LiMnF4 (C2/m, no. 12) by r²SCAN+U (remark: the magnetic order is undecided) → maximum local magnetic moment 3.27 Bohr magnetons, saturation magnetization 0.72 T, min(E_non-FM) − EFM 0.0 meV per magnetic atom
Y5Si2 (C2/m, no. 12) by r2SCAN → maximum local magnetic moment 0.24 Bohr magnetons, saturation magnetization 0.00 T, absolute value of the spin polarization at EF 0.00 %
CrHf7N4 (Pm, no. 6) by PBEsol → maximum local magnetic moment 0.85 Bohr magnetons, saturation magnetization 0.00 T, absolute value of the spin polarization at EF 0.00 %
Cu2CdMn3O8 (P4_332, no. 212) by r²SCAN+rVV10 → maximum local magnetic moment 2.57 Bohr magnetons, saturation magnetization 0.72 T, min(E_non-FM) − EFM 4 meV per magnetic atom
Nd2Cu3O6 (C2/m, no. 12) by r²SCAN+U (remark: 4f moments left out) → maximum local magnetic moment 0.61 Bohr magnetons, saturation magnetization 0.00 T, min(E_non-FM) − EFM -48 meV per magnetic atom
Mn2InUO6 (R3) by r²SCAN+U → maximum local magnetic moment 4.15 Bohr magnetons, saturation magnetization 0.09 T, min(E_non-FM) − EFM -21 meV per magnetic atom
VSbO4 (I41md) by r²SCAN+U → maximum local magnetic moment 1.53 Bohr magnetons, saturation magnetization 0.35 T, min(E_non-FM) − EFM 2 meV per magnetic atom
Co8Sn (I4/mmm) by PBEsol → maximum local magnetic moment 1.46 Bohr magnetons, saturation magnetization 1.28 T, absolute value of the spin polarization at EF 59 %, min(E_non-FM) − EFM 81 meV per magnetic atom
MnCu (P4/nmm) by r2SCAN → maximum local magnetic moment 3.72 Bohr magnetons, saturation magnetization 0.00 T, absolute value of the spin polarization at EF 0.00 %, min(E_non-FM) − EFM -249.4 meV per magnetic atom
Ni2Pd6Ag (I4/mmm) by r2SCAN → maximum local magnetic moment 1.11 Bohr magnetons, saturation magnetization 0.32 T, absolute value of the spin polarization at EF 57 %, min(E_non-FM) − EFM 6 meV per magnetic atom
ZrFeRu2B2 (P-6m2, no. 187) by r2SCAN → maximum local magnetic moment 3.21 Bohr magnetons, saturation magnetization 0.00 T, absolute value of the spin polarization at EF 0.00 %, min(E_non-FM) − EFM -79 meV per magnetic atom
Fe3Co4In (Im-3m, no. 229) by r2SCAN → maximum local magnetic moment 3.10 Bohr magnetons, saturation magnetization 1.76 T, absolute value of the spin polarization at EF 78 %, min(E_non-FM) − EFM 180 meV per magnetic atom
Ti4Cr2AlSn (P-4m2, no. 115) by PBEsol → maximum local magnetic moment 2.28 Bohr magnetons, saturation magnetization 0.09 T, absolute value of the spin polarization at EF 79 %
Mn3O2Te (Ibam) by r2SCAN → maximum local magnetic moment 4.12 Bohr magnetons, saturation magnetization 0.00 T, min(E_non-FM) − EFM -190.6 meV per magnetic atom
MgCr(CO3)2 (P-1, no. 2) by r²SCAN+U+rVV10 (remark: the magnetic order is undecided) → maximum local magnetic moment 2.90 Bohr magnetons, saturation magnetization 0.00 T
MgMnRhSn (I-4m2, no. 119) by r2SCAN → maximum local magnetic moment 3.99 Bohr magnetons, saturation magnetization 0.72 T, absolute value of the spin polarization at EF 16 %
V3Se5 (C2/c, no. 15) by r²SCAN+rVV10 → maximum local magnetic moment 1.73 Bohr magnetons, saturation magnetization 0.36 T, absolute value of the spin polarization at EF 97 %, min(E_non-FM) − EFM 65 meV per magnetic atom
α-NiS (P63/mmc) by r²SCAN+rVV10 → maximum local magnetic moment 1.19 Bohr magnetons, saturation magnetization 0.00 T, min(E_non-FM) − EFM -255 meV per magnetic atom [experimental value: ordered moment = 1.5 μB (for Ni, just below the first-order magnetic transition)]
TiV3N4 (P6_3/mmc, no. 194) by r2SCAN (remark: the magnetic order is undecided) → maximum local magnetic moment 0.30 Bohr magnetons, saturation magnetization 0.11 T, absolute value of the spin polarization at EF 48 %, min(E_non-FM) − EFM 1 meV per magnetic atom
MnNi3 (P6_3/mmc, no. 194) by r2SCAN → maximum local magnetic moment 3.58 Bohr magnetons, saturation magnetization 1.47 T, absolute value of the spin polarization at EF 55 %, min(E_non-FM) − EFM 71 meV per magnetic atom [experimental value: MnNi3 (Pm-3m): ordered moment = 3.18 μB (powder, for Mn, ordered, W = 0.905, neutron diffraction), saturation magnetisation = 1.09 T (0 K, atomically ordered, absolute saturation)]
SrCa3Ni2Ir2O12 (Pnn2, no. 34) by r2SCAN → maximum local magnetic moment 1.57 Bohr magnetons, saturation magnetization 0.00 T, min(E_non-FM) − EFM -53 meV per magnetic atom
MnCrBO4 (Pnma, no. 62) by r²SCAN+U → maximum local magnetic moment 4.20 Bohr magnetons, saturation magnetization 0.00 T, min(E_non-FM) − EFM -24.4 meV per magnetic atom
YCrMoN4 (Pc, no. 7) by r2SCAN → maximum local magnetic moment 2.29 Bohr magnetons, saturation magnetization 0.00 T, min(E_non-FM) − EFM -23 meV per magnetic atom
Mg4Ni3Mn5O16 (P2/m, no. 10) by r²SCAN+U (remark: the magnetic order is undecided) → maximum local magnetic moment 4.18 Bohr magnetons, saturation magnetization 0.36 T, min(E_non-FM) − EFM -24 meV per magnetic atom
WFeBi2 (P-3m1) by r²SCAN+rVV10 (remark: the magnetic order is undecided) → maximum local magnetic moment 2.97 Bohr magnetons, saturation magnetization 0.32 T, absolute value of the spin polarization at EF 28 %, min(E_non-FM) − EFM 0.0 meV per magnetic atom
HfFe3Ag2As4 (Pm) by r²SCAN+rVV10 → maximum local magnetic moment 2.89 Bohr magnetons, saturation magnetization 0.00 T, absolute value of the spin polarization at EF 1 %, min(E_non-FM) − EFM -49 meV per magnetic atom
Cd3NiCr8S16 (Cmc21) by r2SCAN → maximum local magnetic moment 2.80 Bohr magnetons, saturation magnetization 0.49 T
Ti6Mn9Ga2Si (R-3m, no. 166) by r2SCAN (remark: the magnetic order is undecided) → maximum local magnetic moment 2.91 Bohr magnetons, saturation magnetization 0.16 T, absolute value of the spin polarization at EF 1 %
VO2 (Pbcn, no. 60) by r2SCAN → maximum local magnetic moment 0.87 Bohr magnetons, saturation magnetization 0.40 T, absolute value of the spin polarization at EF 100 %, min(E_non-FM) − EFM 24 meV per magnetic atom
Ni2MoSe5 (P3m1) by r²SCAN+rVV10 (remark: the magnetic order is undecided) → maximum local magnetic moment 0.20 Bohr magnetons, saturation magnetization 0.01 T, absolute value of the spin polarization at EF 1 %, min(E_non-FM) − EFM 0.0 meV per magnetic atom
orthorhombic CrB by r2SCAN → maximum local magnetic moment 0.59 Bohr magnetons, saturation magnetization 0.00 T, absolute value of the spin polarization at EF 0.00 %, min(E_non-FM) − EFM -7.7 meV per magnetic atom
CoPd5Pb2Bi2Se4 (P2/m, no. 10) by r2SCAN → maximum local magnetic moment 1.62 Bohr magnetons, saturation magnetization 0.00 T, absolute value of the spin polarization at EF 0.00 %, min(E_non-FM) − EFM -10.6 meV per magnetic atom